Computed values

At the rev-vdW-DF2//r²SCAN+rVV10 level, GaMe3 adsorbed on amorphous SiO2 with 4.1 Si-CH3 per nm² (coverage 0.69 per nm², reacted: split into GaC2H6 (on O) and CH3 (on Si), 1 Ga-C bond opened) (remark: not checked against measurements; one small patch, and a learned potential made the glass; other products may be lower) shows a reactive adsorption energy from the gas (negative if exothermic) of -1.34 eV.
According to r²SCAN ΔSCF on r²SCAN+rVV10 geometries, a Br atom (bonded to 3 Rh of the surface; one of 3 alike) of reacted SiBr4 (split into BrSi (on Rh) and 3 × Br (on Rh)) on bare Rh(111) surface (θ = 1.01 nm⁻²) (remark: its lab check passed, but had no case like this; other products may be lower) has a core-level Br 3d5/2 binding energy (from the Fermi level, calibrated to one measured line) of 69.02 eV.
At the r2SCAN level, fcc Cu(111) leads across roughly 15 Å of liquid-quenched TiN (energetically lowest of 3 small configurations, bottom layer first, close-packed directions parallel, twinned leads) (remark: a learned potential made the glass; the film is partly ordered) shows a net Bader charge per area of the lower Cu of -1.8 e/nm², a net Bader charge per area of the TiN of 4.0 e/nm² and a net Bader charge per area of the upper Cu of -2.2 e/nm².
At the ωB97X-D3(BJ) level, gaseous Fe(C6H6)⁻ (quartet, anion of: (benzene)iron) (remark: a ground state's spin is unsure) shows a Fe-C distance (center to ligand) of 2.121 Å.
At the ωB97M-V/SMD//B3LYP-D4 with 12 explicit outer waters level, the aqueous equilibrium [WO3(OH)]⁻ + C2H4O2 + H2O ⇌ [WO2(C2H3O2)(OH)2(H2O)]⁻ (ligand, in any protonation state: acetate) (remark: not checked against measurements, and ωB97M-V/SMD's mean absolute error on binding constants is 1.8 log units) shows a log10 of the equilibrium constant at 25 °C of 3.0 and a standard Gibbs energy of reaction at 25 °C of -17.2 kJ/mol.
According to PBEsol, a rock-salt MgO supercell with 4 of its 16 Mg atoms replaced by Sr (a single stress-free quasirandom cell with Cm symmetry, pseudocubic lattice constants a ≤ b ≤ c) (remark: not checked against measurements; the cell is polar, so this may be a frozen ferroelectric's response; its symmetry isn't settled; includes local shifts around the defects) has an ionic polarization from formal charges of 6.3 μC/cm².
According to r2SCAN, Co substituting for Sc at the (111) coherent twin boundary in Al<sub>3</sub>Sc (space group Pm-3m, cubic) has a Bader charge of Co (on the site nearest the fault plane) of -1.89 e, a distance from Co to its nearest atom (on the site nearest the fault plane) of 2.385 Å, a Bader charge of Co (far from the fault) of -2.36 e, a distance from Co to its nearest atom (far from the fault) of 2.413 Å and a relaxation volume (far from the fault) of -7.7 Å³.
At the r2SCAN level, Zr at the La position in hexagonal La<sub>2</sub>O<sub>3</sub> (space group P-3m1, trigonal) (net magnetization 0 μB (q = +1), 1 μB (q = 0), metastable geometry for q = +1) (remark: such values missed their lab check) shows a relaxation energy (charge +1, from the geometry of charge 0) of 0.99 eV, a Huang Rhys factor (charge +1, from the geometry of charge 0) of 28, an effective phonon energy (charge +1, along the +1/0 configuration coordinate) of 29 meV and an effective phonon energy (charge 0, along the +1/0 configuration coordinate) of 26 meV.
At the B2GP-PLYP-D3(BJ)//ωB97X-D3(BJ) level, the gas-phase dissociative ionization e⁻ + CH2(SiMe3)2 → (CH3)3SiCHSi(CH3)3⁺ (rearranged) + H + 2 e⁻ (parent molecule: bis(trimethylsilyl)methane) (remark: not checked against measurements) shows a thermochemical threshold energy at 0 K of 10.18 eV.
At the PBEsol level, monoclinic P21/c Hf<sub>0.5</sub>Zr<sub>0.5</sub>O<sub>2</sub> with 3.12% cation-site Ba doping and 1.56% of O sites vacant for charge compensation (in-plane cell vectors of the polar phase's (111) plane scaled by +1% biaxial strain, own orientation of lowest energy, one special quasi-random Zr<sub>16</sub>Hf<sub>15</sub>BaO<sub>63</sub> cell) (remark: not checked against measurements) shows a shortest edge of the pseudocubic cell of 4.935 Å, a middle edge of the pseudocubic cell of 5.103 Å and a longest edge of the pseudocubic cell of 5.305 Å.
According to DD-PBE0 on HSE06 geometries, P at the N position paired with F in an interstitial position in wurtzite GaN (space group P6<sub>3</sub>mc, hexagonal) (charge 0, spin 1/2, about Cs symmetry, nucleus: N with 4 Ga at 1.93 to 1.98 Å, 3.19 Å from the atom with the most spin) (remark: this charge is never the stable one; the sign means little, as η is near 1) has a quadrupole coupling eQVzz/h of ¹⁴N of -0.38 MHz.
According to PBEsol ΔSCF on r²SCAN+rVV10 geometries, an O atom (in C8H10O2Ru; bonded to C; one of 2 alike) of the adsorbed product of the step Ru(dmbd)(CO)3 → Ru(dmbd)(CO)2* + CO (dmbd = 2,3-dimethylbutadiene) on β-Si<sub>3</sub>N<sub>4</sub> (0001) facet functionalized with NH<sub>2</sub> at 6.0/nm² and NH at 6.0/nm² (θ = 0.67 nm⁻²) (remark: not checked against measurements; the product may have lower forms) has a core-level O 1s binding-energy shift (relative to O bonded to C in gaseous Ru(dmbd)(CO)3) of -2.61 eV.
According to PBEsol, the Σ59 (7-13)[11-2] symmetric tilt grain boundary in fluorite CoSi2 (remark: not checked against measurements; may include another fault beside the boundary; a lower structure may exist) has a work of separation of 3.36 J/m².
According to ωB97M-V/SMD//B3LYP-D4, the aqueous Si(OH)<sub>2</sub>F-CH<sub>2</sub>SiH<sub>3</sub> + HF reaction (Si-C cleavage, SiC or SiCO cluster model) (direct reaction in 1 M etchant without forming an adduct, 3 extra explicit solvent waters) (remark: this method missed its lab check) has a Gibbs energy barrier at 25 °C (largest rise from the reactants or any minimum reached first) of 152.7 kJ/mol, a log10 of the Eyring rate per bond in s⁻¹ (25 °C, 1 mol/L of etchant) of -14.0 and a log10 of the second-order Eyring rate constant per bond in L mol⁻¹ s⁻¹ (25 °C, dilute limit) of -14.0.
At the harmonic transition-state theory on r²SCAN+rVV10//rev-vdW-DF2 level, the reaction Mo((CH3)3CN)2(N(CH3)2)2* → Mo(CH3C(CH2)(CH3)N)((CH3)3CN)(N(CH3)2)2* + H* on Mo(110) precovered with 1.1 (CH3)3CN per nm² (in-plane cell area 1.75 nm²) (remark: the same calculation in rev-vdW-DF2 missed its lab check on clean surfaces' barriers; may be too fast, as any rise to the separated fragments isn't counted) shows a log10 of the reaction probability per collision from the gas (300 °C, if the layer doesn't block it) of 0.0.
According to ωB97M-V without VV10//ωB97X-D3(BJ), gaseous MoCp2 (name: bis(cyclopentadienyl)molybdenum) has a dipole moment of 0.01 D.
According to PBEsol, the band of the symmetric Si-H stretch of SiH3 bonded to Ge (one mode per cell) at the reacting site before the step SiH3* → SiH* + H2(g) (at two bonded surface atoms (Ge-SiH3 and Ge-H)) on otherwise H-covered Si(110) (1.3 nm² cell) has a harmonic wavenumber of 2126 cm-1.
According to PBEsol, polar Pca2₁ Hf<sub>0.5</sub>Zr<sub>0.5</sub>O<sub>2</sub> containing Sc on 6.25% of cation sites together with compensating O-site vacancies on 1.56% of O sites (mechanically free, single Hf<sub>15</sub>Zr<sub>15</sub>Sc<sub>2</sub>O<sub>63</sub> SQS, monodomain, long axis as 1, polarization as 3, sign of P taken from the fluorite reference) (remark: not checked against measurements) has an elastic constant C44 of 80 GPa, an elastic constant C55 of 81 GPa and an elastic constant C66 of 115 GPa.
At the r²SCAN+rVV10 level, wurtzite Al<sub>0.67</sub>Sc<sub>0.33</sub>N alloyed with Ga at 16.7% of the cation sites ((0001)-oriented film at 0% biaxial strain, single Al<sub>24</sub>Sc<sub>16</sub>Ga<sub>8</sub>N<sub>48</sub> special quasirandom structure, lowest unconstrained polarization-switching path found for 48 formula units) shows a volume per cation site (at the transition state) of 23.52 Å³, a c/a ratio (at the transition state) of 1.554 and a calculated band gap (at the transition state) of 3.34 eV.
According to ωB97X-D3(BJ), the initial complex formed between RhCl3 and N2H4 in the gas phase before protolytic cleavage to Rh(NH2NH)Cl2 and HCl (singlet) has a total Hirshfeld charge on the first reactant's atoms of -0.59 e.
At the PBEsol ΔSCF on r²SCAN geometries level, C in an interstitial position in monoclinic Ga<sub>2</sub>O<sub>3</sub> (charge +2, atom: Ga with 3 O at 1.81 to 1.85 Å and 1 C at 1.96 Å, 2.0 Å from the defect) (remark: such values missed their lab check, which had only other elements) shows a core-level Ga 2p binding-energy shift (relative to the same site in the perfect crystal) of 0.62 eV and a core-level Ga 2p binding-energy shift (relative to the mean over Ga's sites in the perfect crystal) of 0.69 eV.
At the rev-vdW-DF2 level, Ir(CH<sub>2</sub>CHCH<sub>2</sub>)(CO)<sub>2</sub> adsorbed on Si-terminated IrSi(011) (axes b < a < c) (remark: this method missed its lab check) shows a formation energy (against Ir(s), CH4(g), H2O(g) and H2(g)) of 4.88 eV.
According to rev-vdW-DF2, the reaction 2/11 Ir(s) + Zn(C2H5)2(g) → 1/11 Ir2Zn11(s) + 3/2 C(s) + 5/2 CH4(g) (remark: this method missed its lab check, putting depositions too far uphill) has an electronic reaction energy of -2.48 eV, a reaction free energy with each gas at 1 bar (200 °C) of -3.25 eV, a reaction free energy with each gas at 1 bar (300 °C) of -3.39 eV and a reaction free energy with each gas at 1 bar (400 °C) of -3.53 eV.
At the transition-state theory with Eckart tunneling on r²SCAN-D4//ωB97X-D3(BJ) level, the gas-phase reaction Si(CH3)3(N(CH3)2) + Si(NH2)(OSiH3)3 → Si(CH3)3(NHSi(OSiH3)3) + HN(CH3)2 (second reactant: a molecular model of an amino group on oxide; surface modeled: silicon oxynitride) (remark: not checked against measurements) shows a log10 of the rate constant in cm³ molecule⁻¹ s⁻¹ (100 °C, high-pressure limit) of -31.7, a log10 of the rate constant in cm³ molecule⁻¹ s⁻¹ (200 °C, high-pressure limit) of -28.8, a log10 of the rate constant in cm³ molecule⁻¹ s⁻¹ (300 °C, high-pressure limit) of -26.9 and a log10 of the rate constant in cm³ molecule⁻¹ s⁻¹ (400 °C, high-pressure limit) of -25.5.
At the a collision-limit estimate on PBE0-D3(BJ) level, the gas-phase reaction TiMeCl3 → TiMeCl2 + Cl (remark: not checked against measurements) shows a log10 of an upper bound on the high-pressure rate constant in s⁻¹ (200 °C) of -27.1, a log10 of an upper bound on the high-pressure rate constant in s⁻¹ (300 °C) of -19.3 and a log10 of an upper bound on the high-pressure rate constant in s⁻¹ (400 °C) of -13.9.
At the optB86b-vdW level, parallel bilayer InSe with AbbA BccB stacking (under a normal load of 8 GPa, stacking sequence read from the bottom, uppercase = anion) (remark: not checked against measurements; sensitive to the choice of valence shells) shows an interlayer spacing between the facing atomic planes of 2.352 Å.
At the LAK on r²SCAN geometries level, an O atom (bonded to 1 In, 1 Ga and 1 Zn; to 1 In, 2 Ga and 1 Zn without the defect; 3.14 Å from the defect) at an O vacancy (charge +2; the missing O was bonded to 1 In and 2 Zn; nearest metals Zn at 1.9 Å, Zn at 2.3 Å, In at 2.4 Å, Zn at 3.3 Å and In at 3.3 Å) in a-InGaZnO<sub>4</sub> obtained at a quenching rate of 270 K ps⁻¹ (remark: such values missed their lab check; a learned potential made the glass) shows a quadrupole coupling C_Q of ¹⁷O of 2.87 MHz.
At the PBEsol level, TiO<sub>2</sub> (brookite, 8 f.u.) with Lu-for-Ti substitution (×2) and O vacancy (×1) (lowest in energy of the arrangements tried, cell shape and volume relaxed) (remark: the same calculation in r2SCAN+rVV10 missed its lab check; the brookite cell is partly reconstructed; these methods wrongly put other TiO2 phases below rutile; the brookite cell's phonons weren't tested) shows an energy relative to the rutile phase of -132.6 meV per formula unit.
According to rev-vdW-DF2, the reaction Ta((CH3)3CN)* → Ta(CH3C(CH2)(CH3)N)* + H* on N-terminated ε-TaN(10-11) (remark: this method puts whole depositions too far uphill) has a reaction energy (each species adsorbed separately) of -0.99 eV.
At the ωB97X-D3(BJ) level, the gas-phase reaction Ru(C2H5)Cp(CO) + SiH3NHSiH3 → RuH(N(SiH3)2)(C2H5)Cp(CO) (second reactant: a molecular model of an imide bridge; surface modeled: silicon nitride) (remark: a species has a lower, rearranged form) shows a H-N distance (broken bond, in the product) of 2.24 Å, a H-N Mayer bond order (broken bond, in the product) of 0.00, a Ru-H distance (new bond in the product) of 1.57 Å, a Ru-H Mayer bond order (new bond in the product) of 0.79, a Ru-N distance (new bond in the product) of 2.11 Å and a Ru-N Mayer bond order (new bond in the product) of 0.57.
According to rev-vdW-DF2//r²SCAN+rVV10, the reaction [C4H9O3P]H* + MoCl5 → [C4H9O3P]MoCl4* + HCl at a full inhibitor layer of butylphosphonic acid (bound by BuPO3H2 → PC4H10O3* + ½ H2; 5.6 per nm²) on bare TiN(100) slab (A = 1.78 nm² per cell) (remark: not checked against measurements; from a constrained structure, not a true saddle; the adsorbed precursor is ionized, so this holds only at about one per cell) has an activation barrier (from the adsorbed state) of 6.38 eV.
According to scalar-relativistic PBE0, a pair of neutral Nb and Ag atoms in vacuum (most stable electronic state found, E = 0 for the dissociated atoms) (remark: not checked against measurements) has an interaction energy (1.3 Å apart) of 52.97 eV, an interaction energy (1.4 Å apart) of 34.51 eV, an interaction energy (1.5 Å apart) of 22.47 eV, an interaction energy (1.6 Å apart) of 14.57 eV, an interaction energy (1.8 Å apart) of 5.749 eV and an interaction energy (2 Å apart) of 1.736 eV.